Q: What does DFT (r2SCAN) give for ordered GaAs0.4Sb0.6 in I-4m2 (+2.4% uniaxial strain along [110])?
A: The calculated band-gap energy is 0.25 eV.